When Ba<sub>2</sub>ZrMnO<sub>6</sub> (Fm-3m, #225) is calculated with r2SCAN meta-GGA (remark: not the ground state), the ν<sub>H</sub> is 0.235, the polycrystalline longitudinal elastic wave velocity v<sub>l</sub> is 7.016 km/s, the polycrystalline transverse sound velocity is 4.127 km/s and the Debye temperature from elastic constants is 576.8 K.